Simulation summary

## tetragonal Sr2YAg2 (P4/mbm), substitutional Au impurity at the Ag site (AuAg), sublattice concentration 1/12
PET-OMAD-S (machine-learned potential) results
substitutional energy: -1.1 eV

## tetragonal ordered BaIn2.5Al1.5 (P-4m2), neutral In vacancy (VIn) (site 3 of 4), 30-site supercell
DFT-r2SCAN results
mean density of states in a window of roughly ±0.4 eV centred on E_F: 0.299 states/eV per atom

## tetragonal SmRh2Ge2(1 0 0) (I4/mmm), 8.2 Å thin film
DFT-PBEsol results
work function φ: 4.1 eV

## monoclinic W2Ru3Ir3 (Pm), neutral W-on-Ir antisite (WIr) (site 1 of 3), relative to the pure elements, supercell of 32 atoms
PET-OMat-S (machine-learned potential) results
E_f: 1.2 eV

## orthorhombic cerium gallate (CeGaO3) (Pnma), (1 0 0) slab, 8.2 Å thin film
DFT-PBEsol results
nearest-neighbor distance averaged over all atoms: 2.040 Å
vertical distance between the film's topmost and bottommost nuclei: 7.329 Å
smallest interatomic separation: 1.916 Å

## tetragonal LaPd5Ag2(1 0 0) (I4/mmm), 4.2 Å thin film
AM05 results
mean density of states in a window of roughly ±0.2 eV centred on E_F: 0.370 states/eV per atom

## KZnP (P63/mmc), (11-20) surface, 6.1 Å film
HISS results
remark: doubtful: it includes the strain energy of another functional's geometry
specific surface energy: 0.6 J/m^2

## tetragonal TiNbC2 (P4/mmm)
optB88-vdW results
remark: doubtful: it includes the strain energy of another functional's geometry
formation energy from the elements: -0.8 eV atom⁻¹

## monoclinic Cr3Mn3O8 (C2/m), neutral Cr vacancy (VCr) (site 2 of 2), 28-site supercell
DFT-HSE06 results
remark: not the ground state
calculated widest DOS gap near the Fermi level E_F: 1.107 eV
calculated energy of the lowest unoccupied state relative to the highest occupied state: 1.107 eV
total spin magnetic moment of the cell: 40 Bohr magnetons
largest on-site spin moment: 4.214 Bohr magnetons

## Cs2NaErF6 (I4/mmm), Rb substituting for Cs, 1 in 6
DFT-PBEsol results
remark: not the ground state; doubtful: a reported test of magnetic order or of stability may not show what is said of it
total spin magnetic moment of the cell: 9 Bohr magnetons

## triclinic ordered Cd0.2Hg0.4Zn0.4Te (P1), substitutional Sn impurity at the Zn site (SnZn) (site 2 of 2), sublattice concentration 1/6
DFT-PBEsol results
remark: doubtful
total spin magnetic moment of the cell: 0.222 Bohr magnetons
largest on-site spin moment: 0.034 Bohr magnetons

## monoclinic ordered BeZnTe1.5S0.5 (Cm)
DFT (LDA) results
electron band mass: 0.35 m₀

## rhombohedral YAgSSe (R-3m)
PET-MAD-S 1.6 (machine-learned potential) results
shear modulus (VRH average): 14.26 GPa
Young's modulus (Voigt–Reuss–Hill average): 39.97 GPa
C11: 87.47 GPa
C12: 69.09 GPa
C13: 50.12 GPa
C33: 94.10 GPa

## monoclinic ordered In2S1.5Se1.5 (Cm), substitutional P impurity at the Se site (PSe) (site 2 of 3), sublattice concentration 1/9
DFT-PBEsol results
remark: doubtful: the moment doesn't fit the electron count, so bands are partly filled on this k-mesh
total spin magnetic moment of the cell: 0.543 Bohr magnetons
largest on-site spin moment: 0.099 Bohr magnetons

## monoclinic Sn2BiSbSe5 (Cm), neutral Sn-on-Sb antisite (SnSb), relative to the pure elements, supercell of 36 atoms
DFT-r2SCAN results
E_f: -0.5 eV

## monoclinic ordered Sn0.25Ge0.75S0.5Se0.5 (Cm)
r2SCAN+rVV10 results
calculated widest DOS gap near the Fermi level E_F: 1.112 eV
calculated energy of the lowest unoccupied state relative to the highest occupied state: 1.112 eV